{"compound": "bare Rh(111)", "system": "band of the C-H stretch of CH bonded to two C and Rh (the higher in wavenumber of 2 such; 4 modes per cell) at the reacting site before the step C5H5* + H* → CpH (earlier: CpH dissociates at a bond to H), 1.0 nm² cell", "method": "PBEsol", "remark": "such values missed their lab check in r2SCAN+rVV10", "ω_harm (intensity-weighted mean) [cm-1]": 3095}
{"compound": "rutile (titanium dioxide)", "system": "substitutional Ni on the Ti site, μ_tot(q = +2) = 2 μB, μ_tot(q = +1) = 1 μB", "method": "HSE06", "remark": "the same atoms are lower as another defect; the spin is unsure; one charge is never the lowest (negative U); depends on the cell's size; the host itself traps this carrier about as well", "(2+/+) thermodynamic transition level above the valence band edge [eV]": 0.39, "(2+/+) thermodynamic transition level below the conduction band edge [eV]": 3.03}
{"compound": "cubic yttrium oxide", "system": "complex formed by substitutional Ge on the Y site and substitutional Zr on the Y site, charge 0, on the Y site with 6 O at 2.28 Å and the Y site with 6 O at 2.25 to 2.33 Å, atom: Zr with 6 O at 2.00 to 2.30 Å, part of the defect", "method": "PBEsol ΔSCF on r²SCAN geometries", "remark": "such values missed their lab check, which had only other elements", "ΔEB(Zr 3d) relative to Zr_Y (q = +1) [eV]": -0.66}
{"compound": "HfZrO4 (HZO)", "space_group": "Pc, no. 7", "system": "complex formed by substitutional C on the O site and substitutional Y on the Zr site, ordered alloy, ground-state structure in each charge state", "method": "HSE06", "remark": "its two charges lie on unlike sites or axes; not checked against measurements", "(+/-) thermodynamic transition level above the valence band edge [eV]": 3.32, "pressure derivative of the (+1/-1) level position above the valence-band maximum [meV/GPa]": 1, "shift per unit pressure of the (+1/-1) trap depth measured from the conduction band edge, EC − ET [meV/GPa]": 10}
{"compound": "monolayer of Al2S2Se adopting the α-In2Se3 structure, layer sequence Se–Al–S–Al–S from top to bottom", "system": "relaxed from a polar start, tetrahedral metal below and octahedral metal above", "method": "HSE06 on r²SCAN+rVV10 geometries", "remark": "not checked against measurements", "valence band edge Ev at the zone centre relative to the vacuum above the top surface [eV]": -6.888, "conduction band edge at M with respect to the vacuum level above the slab [eV]": -4.978}
{"compound": "InGaZnO4 (IGZO)", "space_group": "P2/m, no. 10", "system": "complex formed by substitutional Li on the Zn site and interstitial F, Ga and Zn ordered in rows, charge +1, spin 3/2, about C1 symmetry, nucleus: In with 6 O at 2.15 to 2.25 Å, 5.08 Å from the atom with the most spin", "method": "HSE06", "remark": "the isotropic part lacks core polarization", "smallest-magnitude principal value of the ¹¹⁵In hyperfine tensor [MHz]": -4.07, "intermediate-magnitude principal value of the ¹¹⁵In hyperfine tensor [MHz]": -4.29, "largest-magnitude principal value of the ¹¹⁵In hyperfine tensor [MHz]": -4.38}
{"compound": "amorphous ternary oxide containing indium and zinc in a mole ratio of 5 to 1", "system": "O atom (bonded to 3 In; 3.42 Å from the defect) at an O vacancy holding two H (charge 0; as two H on metals; the missing O was bonded to 3 In; nearest metals In at 1.8 Å, In at 2.2 Å, In at 2.3 Å, In at 3.1 Å and In at 3.3 Å)", "method": "r²SCAN", "remark": "not checked against measurements; a learned potential made the glass; includes a lasting rearrangement of the glass; with the core hole its sign may differ", "initial-state oxygen 1s core-electron binding energy minus its mean value in the film without defects [eV]": -0.47, "ΔEB(O 1s, initial state) with respect to the same site in the defect-free cell [eV]": -0.03}
{"compound": "NbSi2 (niobium disilicide)", "space_group": "P6222, no. 180", "system": "freestanding nanowire (growth direction [0001], diameter 1.01 nm), modeled as a periodic Nb12Si24 cell of 36 atoms", "method": "r²SCAN", "remark": "partly reconstructed from the ideal cut; magnetic here, unlike the bulk, perhaps spuriously; functionals differ widely on its moments; its moments gain little, and may vanish with more k-points", "largest atomic moment, m_max [Bohr magnetons]": 0.25, "minimum local magnetic moment (negative if antiparallel to the largest) [Bohr magnetons]": -0.01, "sum of local magnetic moments per 36-atom cell [Bohr magnetons]": 1.07}
{"compound": "Ge–Si bond cleavage in GeH3-SiH3 (a cluster model of SiGe) by HF together with H3O⁺ in aqueous solution", "system": "3 additional explicit water molecules, 1 M preassociated etchant, direct pathway without adduct formation", "method": "ωB97M-V/SMD//B3LYP-D4", "remark": "this method missed its lab check; ωB97M-V's barriers for Ge and SiGe are far above those from measured etch rates", "gas-phase electronic term ΔE‡_gas of the Gibbs energy of activation at 25 °C [kJ/mol]": 196.6, "continuum solvation correction ΔΔG_solv to the free-energy barrier at 25 °C [kJ/mol]": -52.7, "ZPE contribution to ΔG‡ at 25 °C [kJ/mol]": -0.6, "thermal enthalpy correction to ΔG‡ (excluding ZPE) at 25 °C [kJ/mol]": 1.6, "entropy correction (-TΔS) to the Gibbs activation energy at 25 °C [kJ/mol]": 45.7}
{"compound": "amorphous ternary oxide containing indium and zinc in a mole ratio of 1 to 5", "system": "Zn atom (neighbours O at 1.95, 1.98 and 2.05 Å; H at 1.57 Å; nearest metal Zn at 2.63 Å; 1.57 Å from the defect) at an O vacancy with one H 2.2 Å away (charge -1; as H on metal; the missing O was bonded to 4 Zn; the metals nearest to the vacant site are Zn at 1.6 Å, Zn at 1.6 Å, Zn at 1.9 Å, Zn at 2.3 Å and Zn at 3.4 Å)", "method": "r²SCAN", "remark": "such values missed their lab check; a learned potential made the glass; it may ionize in a larger cell; metals trap two of the electrons, and in HSE06 such forms are almost never as stable as charge +1", "⁶⁷Zn quadrupolar coupling constant C_Q [MHz]": 23.8, "quadrupole asymmetry parameter η": 0.36}
{"compound": "Mg-doped tetragonal (P42/nmc) Hf0.75Zr0.25O2 with Mg on 6.25% of cation sites and compensating vacancies on 3.12% of O sites", "system": "stress-free, Hf23Zr7Mg2O62 SQS supercell, one configuration", "method": "LDA", "remark": "not checked against measurements; the tetragonal cell is distorted, and is tetragonal only on average", "mean electronic dielectric constant": 5.10}
{"compound": "free-standing Hf0.5Zr0.5O2 slab (parent phase: polar orthorhombic Pca21, orientation: (001), cation layers: 6)", "system": "P along c, Hf and Zr in alternate planes, 1×2 periodicity, 2 OH⁻ on the positive polar surface and 2 H⁺ on the negative polar surface, doping 2 In_Hf and 1 V_O per 53 Å², dopant sites in the central layers", "method": "r²SCAN+rVV10", "remark": "not checked against measurements; includes a rearrangement of a face; sensitive to the arrangement of H; its sign can depend on which middle layer the dopants took", "ΔE_vac(doped) − ΔE_vac(undoped) with ΔE_vac taken as positive minus negative polar face [eV]": -1.26}